Calculated properties

Si vacancy near the SiO₂/Si₀.₇₅Ge₀.₂₅(110) interface (Si₀.₇₅Ge₀.₂₅ strained to Si), 8.7 Å into the Si0.75Ge0.25 from interface 1, at a site bonded to 3 Ge + 1 Si by HSE (remark: one site in one model; one charge is only metastable; this method missed its lab check) => vertical level above valence band of Si0.75Ge0.25 (charge -2 to -3) 1.35 eV, relaxation energy after the vertical transition (charge -2 to -3) 0.15 eV, vertical level above valence band of Si0.75Ge0.25 (charge -3 to -2) 1.06 eV, relaxation energy after the vertical transition (charge -3 to -2) 0.14 eV, mass-weighted displacement ΔQ between the charge states (-2/-3) 3.5 amu^½ Å